DFT results

* CaSc2O4 [#63]: PBE density 3.81 g/cm³, energy above competing phases 12 meV/atom, cohesive energy 6.60 eV/atom; vs experimental value: CaSc2O4 (Pnma): density 3.89 g/cm³
* KBiO3 [R-3]: PBE density 5.49 g/cm³, cohesive energy 3.72 eV/atom
* RbCrO2 [#122]: r²SCAN+U density 4.29 g/cm³, energy above competing phases 178 meV/atom, states at Fermi level 0.07 per eV per atom
* CaIrSi [P4/nmm]: PBE density 7.24 g/cm³, energy above competing phases 8 meV/atom, cohesive energy 5.40 eV/atom, states at Fermi level 0.53 per eV per atom
* AuInCl4 [#15]: r2SCAN density 4.31 g/cm³, energy above competing phases 26 meV/atom, cohesive energy 2.85 eV/atom
* CsV(SO4)2 [#147]: r²SCAN+U density 3.40 g/cm³
* EuZnGe [#194]: r2SCAN density 7.06 g/cm³, energy above competing phases -76 meV/atom, cohesive energy 3.18 eV/atom, states at Fermi level 0.52 per eV per atom
* Tl2BaCl4 [#123]: r²SCAN+rVV10 density 5.53 g/cm³, cohesive energy 3.68 eV/atom
* Ba9Sr40Zn26 [#10]: PBEsol density 3.66 g/cm³, states at Fermi level 1.09 per eV per atom
* FeZrF6 [Fm-3m]: PBE density 3.13 g/cm³, energy above competing phases -17 meV/atom, cohesive energy 5.32 eV/atom
* NaBaH3 [#74]: r2SCAN density 3.41 g/cm³, energy above competing phases 24 meV/atom, cohesive energy 2.50 eV/atom
* BaCa3Cu [#63]: PBE density 2.74 g/cm³, energy above competing phases 36 meV/atom, cohesive energy 2.26 eV/atom, states at Fermi level 1.10 per eV per atom
* MnCrO4 [P21/c]: r²SCAN+rVV10 density 5.13 g/cm³, energy above competing phases 18 meV/atom, cohesive energy 5.24 eV/atom
* Cs2LiInF6 [#225]: r2SCAN density 5.08 g/cm³, energy above competing phases 24 meV/atom, cohesive energy 4.06 eV/atom
* Cu2Ni2MnF10 [#14]: r²SCAN+U density 4.68 g/cm³, energy above competing phases 14 meV/atom
* VIrSi [#62], no spin: r2SCAN density 11.01 g/cm³, cohesive energy 6.20 eV/atom, states at Fermi level 0.308 per eV per atom